DFT results

crystal; symmetry; functional; calculated smallest direct gap [eV]
InGa3Se4; P3m1; r²SCAN+rVV10; 1.026